Formula  System  Theory  Remark  Result
amorphous InGaZnO4 generated with a cooling rate of 3 K/ps  Zn atom (bonded to 4 O; 2.16 Å from the defect) at an O vacancy holding two H (charge 0; as two H on metals; the missing O was bonded to 2 In and 1 Zn; nearest metals In at 2.0 Å, In at 2.1 Å, Zn at 2.2 Å, Ga at 2.9 Å and Zn at 3.3 Å)  HSE06 on r²SCAN geometries  such values missed their lab check; a learned potential made the glass; the sign means little, as η is near 1  ⁶⁷Zn quadrupole coupling constant (C_Q) 30.6 MHz
amorphous In-Zn oxide (In:Zn = 1:3)  Zn atom (bonded to 4 O; 3.99 Å from the defect) (the higher in coupling of 2 such) at an O vacancy holding one H (charge -1; as H on metal; the missing O was bonded to 1 In and 3 Zn; nearest metals Zn at 1.5 Å, Zn at 1.7 Å, Zn at 1.8 Å, Zn at 2.6 Å and Zn at 2.9 Å)  DFT (r2SCAN)  such values missed their lab check; a learned potential made the glass; metals trap two of the electrons, and in HSE06 such forms are almost never as stable as charge +1  ⁶⁷Zn quadrupole coupling constant (C_Q) -18.6 MHz; asymmetry parameter η of the electric field gradient tensor 0.45